{"formula": "Fe3Pt intermetallic", "sg": "R-3m, No. 166", "xc": "DFT-LDA", "theoretical density [g/cm3]": 12.33, "mean NN distance [angstrom]": 2.500, "lattice parameter a [angstrom]": 8.142, "c-axis length [angstrom]": 2.552, "mean bond length between the Pt site and its 8 nearest neighbours [angstrom]": 2.513}
{"formula": "AsI3", "case": "two-dimensional crystal", "xc": "PBE+D3(BJ)", "E_vac − E_CBM [eV]": 3.93}